First-principles data

diamond cubic silicon, S–In complex (SSi–InSi), charge 0, spin 1/2, about C3v symmetry, nucleus: Si with 3 Si at 2.34 to 2.35 Å and 1 S at 2.39 Å, with the most spin, mean of 3 alike; r2SCAN on HSE06 geometries (remark: probably depends on the cell's size); net spin on the atom (in its Voronoi cell) 0.120 electrons
m-hafnium oxide, Sc–F complex (ScHf–FO), charge -1, spin 1/2, on the O site with 3 Hf at a mean 2.08 Å, about C1 symmetry, nucleus: Hf with 6 O at 2.07 to 2.28 Å and 1 F at 2.19 Å, with the most spin; DD-PBE0 on HSE06 geometries; net spin on the atom (in its Voronoi cell) 0.273 electrons
4H-SiC (P63mc), C on Si's site next to Cl on C's site, 4H polytype, charge 0, spin 1/2, on the hexagonal site of C and the quasi-cubic site of Si, about Cs symmetry, nucleus: Si with 4 C at 1.88 to 1.89 Å, 2.65 Å from the atom with the most spin; PBEsol on HSE06 geometries; net spin on the atom (in its Voronoi cell) 0.051 electrons
rutile SnO2 (P42/mnm), N on O's site next to Zn on Sn's site, charge -2, spin 1/2, about C2v symmetry, nucleus: Sn with 5 O at 2.07 to 2.10 Å and 1 N at 2.08 Å, 2.08 Å from the atom with the most spin, mean of 2 alike; r2SCAN on HSE06 geometries; net spin on the atom (in its Voronoi cell) -0.005 electrons
monoclinic ZrO2 (P21/c), Ca on Zr's site next to a vacancy of O, charge -1, spin 1/2, on the O site with 3 Zr at a mean 2.09 Å, about C1 symmetry, nucleus: Zr with 7 O at 2.06 to 2.27 Å, 3.4 Å from the atom with the most spin; PBEsol on HSE06 geometries; net spin on the atom (in its Voronoi cell) 0.009 electrons